{"formula": "ScSeS(100) slab", "sg": "P21", "case": "11.0 Å thick", "xc": "DFT-PBEsol", "remark": "doubtful: the cell's symmetry or starting geometry may have kept it from a lower structure", "density of states within about 0.2 eV of the Fermi energy [states/eV per atom]": 0.073}
{"formula": "GaAl6P7 (gallium aluminum phosphide)", "sg": "R3", "case": "Ti_Al (site 2 of 2), 1/12 substitution", "xc": "WC", "total spin moment m_s of the cell [μB]": 1, "maximum site-projected spin moment [μB]": 0.636}
{"formula": "Sr2ZrSnO6 (strontium zirconium tin oxide)", "sg": "P21/c", "case": "(010) slab, 11.5 Å thick", "xc": "r2SCAN+D3(BJ)-ATM", "CBM depth below vacuum [eV]": 2.94}
{"formula": "Cs2K4I5Br", "sg": "Amm2", "xc": "DFT-PBEsol", "mean atomic volume [Å^3/atom]": 46.9}
{"formula": "InSb5Se4Te5", "sg": "Cm", "xc": "MACE-MPA-0+D3(BJ) (machine-learned potential)", "bulk elastic modulus [GPa]": 32}
{"formula": "CsAlTe2 (cesium aluminum telluride)", "sg": "C2/c", "case": "(100) slab, 11.1 Å thick", "xc": "sX-LDA", "CBM depth below vacuum [eV]": 2.93}
{"formula": "Nb-W compound NbW", "sg": "Cmmm", "case": "(010) slab, 9.1 Å thick", "xc": "DFT-PBEsol", "density of states within about 0.2 eV of the Fermi energy [states/eV per atom]": 0.848}
{"formula": "Ba2Fe2OSe2F2(100) slab", "sg": "I4/mmm", "case": "4.1 Å thick", "xc": "DFT-HSE06", "net magnetization [μ_B/atom]": 0.89}